Within HSE06, Mg2Ge2PSb3 in C2 is found to have a V/N of 29 Å³ per atom.

Within r2SCAN, AsGa3S2Se in Cm, no. 8 is found to have a directional harmonic mean hole mass ⟨1/mh*⟩⁻¹ of 0.414 m₀.

Mn4Ni3Pd2Pt in P4mm, no. 99 was studied in MACE-MPA-0 (machine-learned potential), where its K0 equals 164 GPa.

Within PET-OMat-S (machine-learned potential), Mo3S2Se2 in C2/m, no. 12 is found to have a lowest ω_opt(Γ) (< 0 if imaginary) of 134.1 cm-1.